First-principles data

| formula | space group | case | theory | N(E) within ~0.4 eV of EF [states/eV per atom] |
|---|---|---|---|---|
| trigonal La3Pt2RhSn3 | P31m, no. 157 | neutral missing Sn atom, 27 atoms per supercell | r²SCAN+SOC | 0.482 |